Ti₅ZrO₃ [#157] by RPA@r2SCAN -> mixing energy relative to Ti₂O and Zr₂O in the P-3m1 structure 39.08 meV atom⁻¹